## lithium silver germanide Li2AgGe [R-3m], (0001) slab, t_film = 14.4 Å
rev-vdW-DF2 results
workfunction: 3.05 eV

## intermetallic Ni3Cd2Sn2 (001) [C2/m], t_film = 9.8 Å
optB88-vdW results
workfunction: 4.21 eV